First-principles data

reaction Sc(Me-amd)2* + H* → Sc(Me-amd)* + HMe-amd* on Al/Sc-terminated Al3Sc(111), HMe-amd: N,N'-dimethylacetamidine, Me-amd: N,N'-dimethylacetamidinate / RPBE//rev-vdW-DF2 (remark: this method puts whole depositions too far uphill) / ΔE_rxn (species adsorbed separately) 1.33 eV
C substituting for Si at the coincidence interface of Si-terminated CoSi2(111) with Ru(0001), one solute atom per 0.86 nm², matched at 7:13 surface cells, rotated by 5.2°, Ru strained by 2% and 2% / DFT (r2SCAN) (remark: this method missed its lab check; an idealized interface, with no sites tried inside the Ru; the conductor would break within itself first) / Rice-Wang strengthening energy per solute atom (positive = strengthening, negative = embrittling), solute remaining on the CoSi2 surface 0.42 eV / change in Griffith work of interfacial separation due to the solute, per unit area, solute on the CoSi2 free surface after cleavage 0.08 J m-2
Y,Ce-codoped polar orthorhombic (Pca2_1) ZrO2 with Y on 6.25% and Ce on 3.12% of the cation sites and compensating vacancies on 1.56% of the O sites, stress-free, one quasi-random Zr29Y2CeO63 cell / DFT (r2SCAN) (remark: not checked against measurements) / ⟨ε_∞⟩ 5.01
monoclinic zirconium(IV) oxide (No. 14), (Ge_Zr + V_O) complex, in its lowest form at each charge / DD-r2SCAN (remark: not checked against measurements) / lowest eigenvalue of the elastic dipole tensor in charge state 0 (positive for lattice expansion) 1.6 eV / median of the three elastic dipole tensor eigenvalues for the defect with charge 0 (positive when the crystal tends to expand) 5.1 eV / P_1 in the 0 charge state (elastic dipole principal values ordered P_1 ≥ P_2 ≥ P_3, positive for dilatation of the crystal) 6.5 eV
RP-structured Ca3Ti2O7, (001) film at -2% biaxial strain, space group Cmc21, the ideal Ruddlesden-Popper cell's axes a ≤ b, single domain at 0 K and fixed strain / DFT-PBEsol (remark: the same calculation in r2SCAN+rVV10 missed its lab check; the cell is polar, so this may be a frozen ferroelectric's response) / smallest eigenvalue of the static dielectric tensor 30.7 / intermediate principal static dielectric constant 81.7 / static dielectric constant ε_s (largest principal component) 82.2
one Ir atom on free-standing graphene with a hexavacancy (one ring removed) / RPBE on r2SCAN+rVV10 geometries (remark: the same calculation in r2SCAN+rVV10 missed its lab check) / binding energy at the most stable site, relative to the free atom (positive = bound) 8.19 eV / relative energy of the deepest site (zero: adatom on pristine sheet) -7.54 eV
AlN (wurtzite), La content 16.7% of cation sites, (0001) film at -2% biaxial strain, one quasi-random Al40La8N48 cell / r2SCAN+rVV10 / average QTAIM atomic charge of Al 2.49 e / average QTAIM atomic charge of La 1.79 e / average QTAIM atomic charge of N -2.37 e
cyclo-CH2CH2CH2CHCH adsorbed on Ru(10-15) / optB88-vdW//rev-vdW-DF2 (remark: the same calculation in rev-vdW-DF2 missed its lab check on binding energies) / Gibbs free energy change on adsorption (harmonic) at 200 °C and 10 Pa -0.61 eV / Gibbs free energy change on adsorption (harmonic) at 300 °C and 10 Pa -0.34 eV / Gibbs free energy change on adsorption (harmonic) at 400 °C and 10 Pa -0.07 eV
gaseous Ni(N2)⁺, doublet, cation of: (dinitrogen)nickel / ωB97X-D3(BJ) / r(Ni-N) (center to ligand) 1.963 Å
3C-carborundum (No. 216), H_C defect, charge +3, no free-carrier scattering, 1e20 defects/cm³ / r2SCAN + T-matrix and Boltzmann transport (remark: this method missed its lab check on dopants that give free carriers; the defect's scattering is probably a little low; rough, as an atom is too loosely held to be harmonic) / lattice thermal conductivity at 300 K with a boundary scattering length of 20 nm 28.4 W/(m K) / lattice thermal conductivity at 300 K with a boundary scattering length of 100 nm 56.9 W/(m K) / lattice thermal conductivity at 300 K with a boundary scattering length of 1000 nm 85.0 W/(m K)
monoclinic (P21/c) Hf0.5Zr0.5O2 with Be on 3.12% of the cation sites and compensating vacancies on 1.56% of the O sites, clamped to the polar phase's (111) plane at +2% biaxial strain, in its own lowest orientation, one quasi-random Zr16Hf15BeO63 cell / r2SCAN+rVV10 / effective coordination number of beryllium 3.0 / mean bond length at Be sites 1.561 Å / effective coordination number of hafnium 6.7 / mean bond length at Hf sites 2.124 Å / effective coordination number of zirconium 6.6 / mean bond length at Zr sites 2.139 Å
W(110) (clean surface), reaction [C4H11O3Si]* + Mo(CO)6 → [C4H11O3Si]Mo(CO)5* + CO at a full inhibitor layer of butyltrihydroxysilane (bound by Si(nBu)(OH)3 → SiC4H11O3* + ½ H2; 5.4 per nm²), 1.48 nm² cell, gas at 10 Pa / transition-state theory on r2SCAN+rVV10 (remark: not checked against measurements; from a constrained structure, not a true saddle; the final products' energy is unknown; with estimated vibrations) / log10 of net reaction events per site per second at 150 °C, disregarding competing reactions -49.8 / log10 of net reaction events per site per second at 250 °C, disregarding competing reactions -40.8 / log10 of net reaction events per site per second at 350 °C, disregarding competing reactions -34.6
CHNH2* dissociation to CHNH* + H* on Si-terminated RhSi(011), a MnP-type structure indexed with b < a < c / harmonic transition-state theory on r2SCAN+rVV10//rev-vdW-DF2 (remark: the same calculation in rev-vdW-DF2 missed its lab check on barriers; the barrier may be too low, as DFT didn't follow the whole path) / log10 k_fwd (s⁻¹) at 200 °C 5.9 / log10 k_fwd (s⁻¹) at 300 °C 7.1 / log10 k_fwd (s⁻¹) at 400 °C 7.9 / log10(k_rev/s⁻¹) at 300 °C, per site at unit coverages 5.3
C2H5* → CH3CH* + H* on the Si-terminated NbSi2(10-12) surface / rev-vdW-DF2 (remark: not checked against measurements) / ΔE_rxn (species adsorbed separately) 0.12 eV
α-PbO2-structured TiO2 with 1 Ti replaced by Dy and 1 O replaced by F in a cell of 8 formula units, lowest arrangement found, stress-free, space group P1 / r2SCAN+rVV10 (remark: not checked against measurements; the α-PbO2-type cell is partly reconstructed; the α-PbO2-type cell's phonons weren't tested) / length of the shortest cell axis 4.660 Å / intermediate lattice parameter 4.951 Å / maximum cell edge length, max(a, b, c) 5.550 Å / V_f.u. 31.99 Å^3 / max. displacement from ideal site 0.35 Å
N/Ti-terminated TiN(100) with adsorbed TiHNF / rev-vdW-DF2 (remark: this method missed its lab check) / formation energy referenced to solid Ti and gas-phase HF, NH3 and H2 -2.56 eV